Within HSE06 + SOC, Si/Si0.625Ge0.375 on Si(110) is found to have a conduction band offset ΔE_c (positive if lower in the first layer) of 0.0806 eV, a valence band offset ΔE_v (positive if lower in the second layer) of -0.408 eV, a computed energy gap of the first layer of 1.12 eV and a computed energy gap of the second layer of 0.795 eV.

Within HSE06 + SOC, In0.25Ga0.75As0.1875Sb0.8125/Al0.5625Ga0.4375Sb, strained to GaSb (001) is found to have a conduction band offset ΔE_c (positive if lower in the first layer) of 0.698 eV, a valence band offset ΔE_v (positive if lower in the second layer) of 0.199 eV, a computed energy gap of the first layer of 0.335 eV and a computed energy gap of the second layer of 1.23 eV.

a film of Ta5Si3(110) on CuInTe2(110) was studied in r2SCAN+rVV10 (remark: this method failed a lab check: work of separation), where its ideal work of separation equals 2.44 J/m².

Within HSE06 + SOC, InAs0.375P0.625/Cd0.6875Mg0.3125Se0.8125Te0.1875 on GaSb(110) (remark: this method failed a lab check: barrier for electrons) is found to have a conduction band offset ΔE_c (positive if lower in the first layer) of 0.501 eV.

Within r2SCAN+rVV10, Fm-3m Na2O(110) on P-43m Cu3VSe4(110) is found to have an ideal work of separation of 1.13 J/m², a shortest interfacial contact distance of 1.82 Å and an interface dipole of -1.07 eV.

Within r2SCAN+rVV10, a film of BaCu2S2(101) on Ge(111) is found to have an ideal work of separation of 1.55 J/m², a shortest interfacial contact distance of 2.35 Å and an interface dipole of -0.818 eV.

a film of Au(111) on TaO2(100) was studied in r2SCAN+rVV10, where its ideal work of separation equals 0.863 J/m², its shortest interfacial contact distance equals 2.82 Å and its work function difference (film minus the substrate) equals 0.988 eV.

Within r2SCAN+rVV10 with HSE06 band edges, the ML SnSe/TaSe2 interface (remark: this method failed a lab check: a barrier's change between two contacts, against spectra) is found to have a barrier height Φ_Bn of 1.55 eV and a barrier height Φ_Bp of -0.00950 eV.

Si0.625Ge0.375/Si0.90625Sn0.09375, strained to Si (001) was studied in HSE06 + SOC, where its conduction band offset ΔE_c (positive if lower in the first layer) equals -0.158 eV, its valence band offset ΔE_v (positive if lower in the second layer) equals -0.00605 eV, its computed energy gap of the first layer equals 0.856 eV and its computed energy gap of the second layer equals 0.693 eV.

Si0.15625Ge0.75Sn0.09375/Ge on Ge(001) was studied in HSE06 + SOC, where its conduction band offset ΔE_c (positive if lower in the first layer) equals -0.0235 eV, its valence band offset ΔE_v (positive if lower in the second layer) equals 0.0527 eV, its computed energy gap of the first layer equals 0.687 eV and its computed energy gap of the second layer equals 0.716 eV.

Within r2SCAN+rVV10, a film of trigonal Pr2O3(0001) on MgSb2O6(001) is found to have an ideal work of separation of 1.90 J/m², a shortest interfacial contact distance of 1.94 Å and an interface dipole of -1.09 eV.

Within r2SCAN+rVV10 with HSE06 band edges, PaCl5(11-1) on a CaF2(111) substrate is found to have a valence band offset ΔE_v (positive if lower in the substrate) of 2.25 eV and a conduction band offset ΔE_c (positive if lower in the substrate) of -3.74 eV.

amorphous Ta0.6Hf0.4O2.3 on GaN was studied in r2SCAN with hybrid band edges (remark: a learned potential made the glass), where its valence band offset (barrier for holes) equals 0.919 eV.

Within r2SCAN+rVV10, a film of PtSi(011) on RbSmSe2(0001), lattice match 2 is found to have a shortest interfacial contact distance of 3.33 Å and an interface dipole of 3.01 eV.

Within r2SCAN+rVV10 with HSE06 band edges, SrTiO3(100) on a CuScS2(11-20) substrate is found to have a valence band offset ΔE_v (positive if lower in the substrate) of -2.55 eV and a conduction band offset ΔE_c (positive if lower in the substrate) of -1.06 eV.

P63/mmc Hf(0001) on P4/mbm Mo3B2(110) was studied in r2SCAN+rVV10, where its ideal work of separation equals 6.13 J/m², its shortest interfacial contact distance equals 2.46 Å and its work function difference (film minus the substrate) equals -0.492 eV.